Simulation summary

Crystal; System; Functional; Remark; Result
pristine Mo(110); ordered monolayer of the sulfonic acid C10H5F17O3S (R-SO3H → RSO3* + ½ H2, R = 1H,1H,2H,2H-perfluorodecyl), molecules packed at 2.86 per nm², 1 to a cell; r2SCAN+rVV10 on rev-vdW-DF2 geometries; "this kind of calculation missed its lab check; such changes were mostly too negative"; work-function modification Δϕ due to the coating -1.68 eV
pristine Ir(111); ordered monolayer of the thiol C10H5F17S (R-SH → RS* + ½ H2, R = 1H,1H,2H,2H-perfluorodecyl), molecules packed at 2.24 per nm², 1 to a cell; rev-vdW-DF2; "this kind of calculation missed its lab check; such changes were mostly too negative"; work-function modification Δϕ due to the coating -0.50 eV
pristine Re(0001); ordered monolayer of the carboxylic acid C9H18O2 (R-COOH → RCOO* + ½ H2, R = octyl), molecules packed at 5.08 per nm², 1 to a cell; rev-vdW-DF2; "this kind of calculation missed its lab check; such changes were mostly too negative"; work-function modification Δϕ due to the coating -1.85 eV
unpassivated (101̄0) face of wurtzite ZnO; ordered monolayer of the alcohol C4H10O (R-OH → RO* + H*, R = butyl, H* on a surface anion), molecules packed at 3.98 per nm², 2 to a cell; r2SCAN+rVV10 on rev-vdW-DF2 geometries; "this kind of calculation missed its lab check; such changes were mostly too negative; protons moved, so the layer isn't quite the equation's product"; surface-dipole contribution to the work function change on coating (vacuum-level step, no band bending) -0.94 eV
bare hexagonal La2O3(0001); ordered monolayer of the thiol C18H38S (R-SH → RS* + H*, R = octadecyl, H* on a surface anion), 2.99 molecules per nm², 2 per cell; optB88-vdW on rev-vdW-DF2 geometries; "this kind of calculation missed its lab check; such changes were mostly too negative; includes a rearrangement of the surface"; surface-dipole contribution to the work function change on coating (vacuum-level step, no band bending) -0.26 eV
bare (110) surface of RuO₂; ordered monolayer of the amine C4H11N (R-NH2 → RNH2*, R = butyl), molecules packed at 2.55 per nm², 1 to a cell; BEEF-vdW on rev-vdW-DF2 geometries; "this kind of calculation missed its lab check; r2SCAN+rVV10's magnetism here may be an artefact; such changes were mostly too negative; without spin, though the layer may be magnetic"; work-function modification Δϕ due to the coating -1.77 eV
pristine Pt(111); ordered monolayer of the alkyne C6H10 (R-C≡CH → RCC* + ½ H2, R = butyl), molecules packed at 5 per nm², 1 to a cell; rev-vdW-DF2; "this kind of calculation missed its lab check; such changes were mostly too negative"; work-function modification Δϕ due to the coating -2.30 eV
Si(111):H (1 H per topmost Si); ordered monolayer of the alkene C8H3F5 (Si-H* + R-CH=CH2 → Si-CH2CH2R*, R = pentafluorophenyl), molecules packed at 2.61 per nm², 1 to a cell; BEEF-vdW on rev-vdW-DF2 geometries; "this kind of calculation missed its lab check; such changes were mostly too negative"; surface-dipole contribution to the work function change on coating (vacuum-level step, no band bending) 0.88 eV
bare NiAl(110); ordered monolayer of the phosphonic acid C10H6F17O3P (R-PO(OH)2 → RPO3H* + ½ H2, R = 1H,1H,2H,2H-perfluorodecyl), 2.47 molecules per nm², 2 per cell; rev-vdW-DF2; "this kind of calculation missed its lab check; such changes were mostly too negative"; work-function modification Δϕ due to the coating -0.26 eV
bare WC(0001), ending in W; ordered monolayer of the thiol C12H26S (R-SH → RS* + ½ H2, R = dodecyl), molecules packed at 3.9 per nm², 2 to a cell; optB88-vdW on rev-vdW-DF2 geometries; "this kind of calculation missed its lab check; such changes were mostly too negative; noisy by about 0.05 eV"; work-function modification Δϕ due to the coating -2.13 eV
4H-SiC(0001), with one OH on each top Si atom; ordered monolayer of the silanetriol C6H3F5O3Si (O-H* + R-Si(OH)3 → O-Si(OH)2R* + H2O, R = pentafluorophenyl), 3.05 molecules per nm², 1 per cell; rev-vdW-DF2; "this kind of calculation missed its lab check; on the hexagonally stacked one of this polytype's two terraces; such changes were mostly too negative; the silanes aren't cross-linked; the uncoated slab has two close forms, which differ in work function"; surface-dipole contribution to the work function change on coating (vacuum-level step, no band bending) 0.82 eV
hydroxylated monoclinic HfO2(001), with 7.6 bridging OH per nm²; ordered monolayer of the aminosilane C8H21NSi (O-H* + R-SiMe2(NMe2) → O-SiMe2R* + HNMe2, R = butyl), 2.53 molecules per nm², 2 per cell; BEEF-vdW on rev-vdW-DF2 geometries; "this kind of calculation missed its lab check; such changes were mostly too negative"; surface-dipole contribution to the work function change on coating (vacuum-level step, no band bending) -0.27 eV
bare AlN(10-10); ordered monolayer of the alcohol C4H10O (R-OH → RO* + H*, R = butyl, H* on a surface anion), 4.32 molecules per nm², 2 per cell; optB88-vdW on rev-vdW-DF2 geometries; "this kind of calculation missed its lab check; such changes were mostly too negative"; surface-dipole contribution to the work function change on coating (vacuum-level step, no band bending) -0.18 eV
bare tetragonal SrTiO3(001), SrO-ended; ordered monolayer of the alcohol C4H10O (R-OH → RO* + H*, R = butyl, H* on a surface anion), molecules packed at 4.95 per nm², 3 to a cell; optB88-vdW on rev-vdW-DF2 geometries; "this kind of calculation missed its lab check; such changes were mostly too negative"; surface-dipole contribution to the work function change on coating (vacuum-level step, no band bending) 1.86 eV
pristine (110) surface of rutile GeO₂; ordered monolayer of the amine C10H6F17N (R-NH2 → RNH2*, R = 1H,1H,2H,2H-perfluorodecyl), molecules packed at 2.24 per nm², 2 to a cell; optB88-vdW on rev-vdW-DF2 geometries; "this kind of calculation missed its lab check; sensitive to the slab's thickness; such changes were mostly too negative"; surface-dipole contribution to the work function change on coating (vacuum-level step, no band bending) -1.56 eV
bare CoSi2(111), ending in a Si-Co-Si trilayer; ordered monolayer of the carboxylic acid C19H38O2 (R-COOH → RCOO* + ½ H2, R = octadecyl), molecules packed at 4.1 per nm², 2 to a cell; rev-vdW-DF2; "this kind of calculation missed its lab check; such changes were mostly too negative"; work-function modification Δϕ due to the coating -2.49 eV
bare (101̄0) surface of GaN; ordered monolayer of the amine C8H19N (R-NH2 → RNH2*, R = octyl), molecules packed at 3.04 per nm², 1 to a cell; r2SCAN+rVV10 on rev-vdW-DF2 geometries; "this kind of calculation missed its lab check; such changes were mostly too negative; protons moved, so the layer isn't quite the equation's product"; surface-dipole contribution to the work function change on coating (vacuum-level step, no band bending) -0.70 eV
pristine W(110); ordered monolayer of the phosphonic acid C18H39O3P (R-PO(OH)2 → RPO3H* + ½ H2, R = octadecyl), molecules packed at 4.72 per nm², 1 to a cell; optB88-vdW on rev-vdW-DF2 geometries; "this kind of calculation missed its lab check; such changes were mostly too negative; noisy by about 0.05 eV"; work-function modification Δϕ due to the coating -3.13 eV
pristine Ti(0001); ordered monolayer of the amine C10H6F17N (R-NH2 → RNH2*, R = 1H,1H,2H,2H-perfluorodecyl), molecules packed at 2.25 per nm², 1 to a cell; optB88-vdW on rev-vdW-DF2 geometries; "this kind of calculation missed its lab check; r2SCAN+rVV10's magnetism here may be an artefact; such changes were mostly too negative; noisy by about 0.05 eV; without spin, though the layer may be magnetic"; work-function modification Δϕ due to the coating -1.05 eV
pristine α-Al₂O₃(11̄02); ordered monolayer of the sulfonic acid C12H26O3S (R-SO3H → RSO3* + H*, R = dodecyl, H* on a surface anion), molecules packed at 2.74 per nm², 2 to a cell; BEEF-vdW on rev-vdW-DF2 geometries; "this kind of calculation missed its lab check; such changes were mostly too negative"; surface-dipole contribution to the work function change on coating (vacuum-level step, no band bending) -0.66 eV
pristine Ta(110); ordered monolayer of the carboxylic acid C12H22O2 (R-COOH → RCOO* + ½ H2, R = undec-10-enyl), molecules packed at 5.21 per nm², 2 to a cell; BEEF-vdW on rev-vdW-DF2 geometries; "this kind of calculation missed its lab check; such changes were mostly too negative; a carboxylate has bent over, and binds through its carbon too"; work-function modification Δϕ due to the coating -0.87 eV
bare (100) surface of ZrN; ordered monolayer of the thiol C10H5F17S (R-SH → RS* + ½ H2, R = 1H,1H,2H,2H-perfluorodecyl), molecules packed at 3.18 per nm², 2 to a cell; r2SCAN+rVV10 on rev-vdW-DF2 geometries; "this kind of calculation missed its lab check; such changes were mostly too negative"; work-function modification Δϕ due to the coating 2.21 eV
pristine Al(111); ordered monolayer of the carboxylic acid C7HF5O2 (R-COOH → RCOO* + ½ H2, R = pentafluorophenyl), molecules packed at 2.9 per nm², 1 to a cell; optB88-vdW on rev-vdW-DF2 geometries; "this kind of calculation missed its lab check; such changes were mostly too negative; noisy by about 0.05 eV; a thicker slab binds a little more weakly"; work-function modification Δϕ due to the coating 0.11 eV
bare Rh(111); ordered monolayer of the alcohol C10H5F17O (R-OH → RO* + ½ H2, R = 1H,1H,2H,2H-perfluorodecyl), 3.22 molecules per nm², 2 per cell; r2SCAN+rVV10 on rev-vdW-DF2 geometries; "this kind of calculation missed its lab check; such changes were mostly too negative"; work-function modification Δϕ due to the coating -0.03 eV